Computed values

crystal; space group; method; result
PdAg; Fd-3m; DFT (r2SCAN); room-temperature resistivity 3.7 micro-ohm cm
C6Si5Sn; P3m1; DFT (r2SCAN); B_0 206 GPa